Simulation summary

With r²SCAN on r²SCAN+rVV10 geometries, we obtain for a surface Hf atom (bonded to 6 O, and to O of the adsorbate; 1.1 Å below the adsorbate-free surface's top heavy atom) beside reacted SOCl2 (split into ClOS (on Hf and O) and Cl (on Hf)) on clean m-HfO2(-111) (adsorbed at an areal density of 0.76/nm²) (remark: other products may be lower) a Bader charge of Hf (ground state) of 2.66 e and a Bader charge of Hf (with the core hole, counting its charge) of 2.80 e.